Simulation summary

Crystal; Symmetry; Case; Method; Result
HfxCr1−xN (x = 0.5); Fm-3m; disordered solid solution; r2SCAN; "mean nearest neighbour distances (Hf–N) 2.21 Å; mean nearest neighbour distances (Cr–N) 2.16 Å"
CaMoxMn1−xO3 (x = 0.5); Pnma; disordered solid solution; r2SCAN+U; "mean nearest neighbour distances (Mo–O) 1.97 Å; mean nearest neighbour distances (Mn–O) 2.05 Å"
MoxW1−xSe2 (x = 0.75); P6_3/mmc; disordered solid solution; r2SCAN+rVV10; "mean nearest neighbour distances (Mo–Se) 2.53 Å; mean nearest neighbour distances (W–Se) 2.53 Å"
CrxMn1−xAs (x = 0.75); P6_3/mmc; disordered solid solution; r2SCAN; "mean nearest neighbour distances (Cr–As) 2.58 Å; mean nearest neighbour distances (Mn–As) 2.59 Å"
CdxMn1−xSe (x = 0.25); F-43m; disordered solid solution; r2SCAN+rVV10; "mean nearest neighbour distances (Cd–Se) 2.63 Å; mean nearest neighbour distances (Mn–Se) 2.52 Å"
GdVxAl1−xO3 (x = 0.375); Pnma; disordered solid solution; r2SCAN+U; "mean nearest neighbour distances (V–O) 2.00 Å; mean nearest neighbour distances (Al–O) 1.92 Å"
Cu3AsS2Se2; I-42m; random alloy; r2SCAN; "mean nearest neighbour distances (Cu–S) 2.27 Å; mean nearest neighbour distances (Cu–Se) 2.40 Å; mean nearest neighbour distances (As–S) 2.30 Å; mean nearest neighbour distances (As–Se) 2.42 Å"
GexZn1−xSe (x = 0.875); Pnma; disordered solid solution; r2SCAN+rVV10; "mean nearest neighbour distances (Ge–Se) 2.56 Å; mean nearest neighbour distances (Zn–Se) 2.38 Å"
CdxZn1−xS (x = 0.104); P6_3mc; disordered solid solution; r2SCAN+rVV10; "mean nearest neighbour distances (Cd–S) 2.50 Å; mean nearest neighbour distances (Zn–S) 2.33 Å"
SrMoxGe1−xO3 (x = 0.75); P4/mmm; disordered solid solution; r2SCAN+U; "mean nearest neighbour distances (Mo–O) 2.02 Å; mean nearest neighbour distances (Ge–O) 1.92 Å"
Cu2Cd0.5Zn0.5GeS4; Pmn2_1; disordered solid solution; r2SCAN; "mean nearest neighbour distances (Cd–S) 2.54 Å; mean nearest neighbour distances (Zn–S) 2.36 Å"
NbCrAlC; P6_3/mmc; disordered solid solution; r2SCAN; "mean nearest neighbour distances (Nb–C) 2.15 Å; mean nearest neighbour distances (Cr–C) 2.05 Å"
Mg0.875Cr0.125S; Fm-3m; random alloy; r2SCAN; "mean nearest neighbour distances (Mg–S) 2.60 Å; mean nearest neighbour distances (Cr–S) 2.58 Å"
GdxHo1−xTaO4 (x = 0.5); P2/c; disordered solid solution; r2SCAN; "mean nearest neighbour distances (Gd–O) 2.40 Å; mean nearest neighbour distances (Ho–O) 2.36 Å"
Ge1−xSnx (x = 0.111); Fd-3m; disordered solid solution; r2SCAN; "mean nearest neighbour distances (Ge–Ge) 2.47 Å; mean nearest neighbour distances (Ge–Sn) 2.61 Å; mean nearest neighbour distances (Sn–Sn) 2.75 Å"
Nb2Al0.25Ga0.75C; P6_3/mmc; disordered solid solution; r2SCAN; "mean nearest neighbour distances (Nb–Al) 2.84 Å; mean nearest neighbour distances (Nb–Ga) 2.84 Å; mean nearest neighbour distances (Al–Al) 3.11 Å; mean nearest neighbour distances (Al–Ga) 3.12 Å; mean nearest neighbour distances (Ga–Ga) 3.14 Å"